Crystal & System & Theory & Remark & Result \\
\hline
Mg on W's site in amorphous W2N & mean over sites & DFT (r2SCAN) & not checked against measurements; a learned potential made the glass & substitution energy (against bulk Mg and bulk W) 0.50 eV \\
substitutional F on the Si site 0.6 Å below the Ni-terminated δ-Ni$_2$Si(100) surface & fluorine atom shifts off its nominal site on relaxing, crystal axes b < a < c & BEEF-vdW on rescaled rev-vdW-DF2 geometries & the same calculation in rev-vdW-DF2 missed its lab check on pure metals; the clean slab may be magnetic & substitution energy (F taken from gaseous HF minus ½ H2, Si returned to solid Si) 1.67 eV \\
Pd in place of one Mo atom in the top plane of the Mo(110) surface & - & rev-vdW-DF2 & this method missed its lab check on pure metals & substitution energy (Pd taken from solid Pd, Mo returned to solid Mo) -0.44 eV; segregation energy (from the like site 4.4 Å deep, negative if this site is favored) -1.29 eV \\
W(110) with one top-layer W atom replaced by H & H sits at the side of the vacancy, whose formation is included & RPBE on rescaled rev-vdW-DF2 geometries & the same calculation in rev-vdW-DF2 missed its lab check on pure metals; metastable, as the impurity lies lower away from the site & substitution energy (H taken from gaseous ½ H2, W returned to solid W) 1.13 eV; segregation energy (from the like site 4.4 Å deep, negative if this site is favored) -1.90 eV \\
Zn in place of one Al atom 4.3 Å below the Al/Rh-terminated RhAl(110) surface & - & BEEF-vdW on rescaled rev-vdW-DF2 geometries & the same calculation in rev-vdW-DF2 missed its lab check on pure metals & substitution energy (Zn taken from solid Zn, Al returned to solid Al) 1.06 eV \\
Cu(111) with one Cu atom 2.1 Å below the surface replaced by Ru & - & rev-vdW-DF2 & this method missed its lab check on pure metals & substitution energy (Ru taken from solid Ru, Cu returned to solid Cu) 1.16 eV; segregation energy (from the like site 4.1 Å deep, negative if this site is favored) 0.17 eV \\
Cu on Ti's site in amorphous TiSi & mean over sites & DFT (r2SCAN) & not checked against measurements; a learned potential made the glass & substitution energy (against bulk Cu and bulk Ti) 1.55 eV \\
Ru(10$\bar{1}$1) with one Ru atom 4.4 Å below the surface replaced by N & N does not stay on-site when relaxed & RPBE on rescaled rev-vdW-DF2 geometries & the same calculation in rev-vdW-DF2 missed its lab check on pure metals & substitution energy (N taken from gaseous NH3 minus 3/2 H2, Ru returned to solid Ru) 4.30 eV \\
C in place of one Ti atom in the top plane of the Si/Ti-terminated C54-TiSi2(131) surface & axes a < b < c, C relaxes off the site & BEEF-vdW on rescaled rev-vdW-DF2 geometries & the same calculation in rev-vdW-DF2 missed its lab check on pure metals; metastable, as the impurity lies lower away from the site & substitution energy (C taken from gaseous CH4 minus 2 H2, Ti returned to solid Ti) 4.18 eV; segregation energy (from the like site 4.6 Å deep, negative if this site is favored) -2.19 eV \\
C in place of one Si atom in the top plane of the Si-terminated MnP-type RhSi(011) surface & unit cell with b < a < c & r²SCAN+rVV10 on rescaled rev-vdW-DF2 geometries & the same calculation in rev-vdW-DF2 missed its lab check on pure metals & substitution energy (C taken from gaseous CH4 minus 2 H2, Si returned to solid Si) 4.47 eV; segregation energy (from the like site 4.2 Å deep, negative if this site is favored) -0.81 eV \\
single I-for-Zr substitution 4.6 Å under the terminating Si plane of ZrSi$_2$(021) & axes c < a < b, I relaxes off the site & r²SCAN+rVV10 on rescaled rev-vdW-DF2 geometries & the same calculation in rev-vdW-DF2 missed its lab check on pure metals; a host atom moved far off its site & substitution energy (I taken from gaseous HI minus ½ H2, Zr returned to solid Zr) 6.02 eV \\
Sb_Co defect 0.2 Å beneath the Al/Co-terminated (110) surface of CoAl & Sb does not stay on-site when relaxed & RPBE on rescaled rev-vdW-DF2 geometries & the same calculation in rev-vdW-DF2 missed its lab check on pure metals & substitution energy (Sb taken from gaseous SbH3 minus 3/2 H2, Co returned to ferromagnetic solid Co) -1.14 eV; segregation energy (from the like site 4.1 Å deep, negative if this site is favored) -4.49 eV \\
Ir(100) with one Ir atom 3.8 Å below the surface replaced by Co & - & BEEF-vdW on rescaled rev-vdW-DF2 geometries & the same calculation in rev-vdW-DF2 missed its lab check on pure metals; the real surface reconstructs, unlike this one & substitution energy (Co taken from ferromagnetic solid Co, Ir returned to solid Ir) 0.19 eV \\
Ti-site Ir in amorphous Ti$_{38}$B$_{25}$N$_{37}$ & mean across local environments, one per site & DFT (r2SCAN) & not checked against measurements; a learned potential made the glass & substitution energy (against bulk Ir and bulk Ti) 3.11 eV \\
one P atom filling a single Ni vacancy 3.3 Å beneath the Ni/Si-terminated (010) facet of NiSi & unit cell with b < a < c & r²SCAN+rVV10 on rescaled rev-vdW-DF2 geometries & the same calculation in rev-vdW-DF2 missed its lab check on pure metals & substitution energy (P taken from gaseous PH3 minus 3/2 H2, Ni returned to ferromagnetic solid Ni) 2.83 eV; segregation energy (from the like site 5.0 Å deep, negative if this site is favored) -0.19 eV \\
S in place of one Ni atom 1.7 Å below the ferromagnetic Ni(100) surface & S relaxes off the site & BEEF-vdW on rescaled rev-vdW-DF2 geometries & the same calculation in rev-vdW-DF2 missed its lab check on pure metals; metastable, as the impurity lies over 1 eV lower away from the site & substitution energy (S taken from gaseous H2S minus H2, Ni returned to ferromagnetic solid Ni) 0.30 eV; segregation energy (from the like site 5.2 Å deep, negative if this site is favored) -0.25 eV \\
one P atom filling a single Al vacancy in the top atomic layer of the Al-terminated (110) facet of Al$_3$Ta & - & r²SCAN+rVV10 on rescaled rev-vdW-DF2 geometries & the same calculation in rev-vdW-DF2 missed its lab check on pure metals & substitution energy (P taken from gaseous PH3 minus 3/2 H2, Al returned to solid Al) -0.43 eV; segregation energy (from the like site 5.3 Å deep, negative if this site is favored) -1.11 eV \\
Sc_Ni defect 0.2 Å beneath the Al/Ni-terminated (110) surface of NiAl & Sc does not stay on-site when relaxed & r²SCAN+rVV10 on rescaled rev-vdW-DF2 geometries & the same calculation in rev-vdW-DF2 missed its lab check on pure metals & substitution energy (Sc taken from solid Sc, Ni returned to ferromagnetic solid Ni) 0.33 eV; segregation energy (from the like site 4.2 Å deep, negative if this site is favored) -1.82 eV \\
Ti in place of one Al atom in the top plane of the Al-terminated θ-CuAl2(001) surface & - & BEEF-vdW on rescaled rev-vdW-DF2 geometries & the same calculation in rev-vdW-DF2 missed its lab check on pure metals & substitution energy (Ti taken from solid Ti, Al returned to solid Al) 0.18 eV; segregation energy (from the like site 4.7 Å deep, negative if this site is favored) 0.49 eV \\
W occupying a single Ru vacancy in CsCl-type RuSi, 4.2 Å below the mixed Ru–Si termination of the (110) surface & - & r²SCAN+rVV10 on rescaled rev-vdW-DF2 geometries & the same calculation in rev-vdW-DF2 missed its lab check on pure metals & substitution energy (W taken from solid W, Ru returned to solid Ru) 2.02 eV \\
Pd(100) with one Pd atom 3.9 Å below the surface replaced by O & O does not stay on-site when relaxed & BEEF-vdW on rescaled rev-vdW-DF2 geometries & the same calculation in rev-vdW-DF2 missed its lab check on pure metals & substitution energy (O taken from gaseous H2O minus H2, Pd returned to solid Pd) 3.29 eV \\
In_Si in MoSi$_2$(112) (tetragonal phase, Si termination, depth 4.4 Å) & - & BEEF-vdW on rescaled rev-vdW-DF2 geometries & the same calculation in rev-vdW-DF2 missed its lab check on pure metals & substitution energy (In taken from gaseous InH3 minus 3/2 H2, Si returned to solid Si) 0.38 eV \\
Nb(110) with one Nb atom 2.2 Å below the surface replaced by Ga & - & RPBE on rescaled rev-vdW-DF2 geometries & the same calculation in rev-vdW-DF2 missed its lab check on pure metals & substitution energy (Ga taken from gaseous GaH3 minus 3/2 H2, Nb returned to solid Nb) -1.47 eV; segregation energy (from the like site 4.6 Å deep, negative if this site is favored) 0.36 eV \\
Al-terminated Al$_3$Ti(110) slab with Ge substituted at one Al site 5.4 Å below the surface & - & r²SCAN+rVV10 on rescaled rev-vdW-DF2 geometries & the same calculation in rev-vdW-DF2 missed its lab check on pure metals & substitution energy (Ge taken from solid Ge, Al returned to solid Al) -0.05 eV \\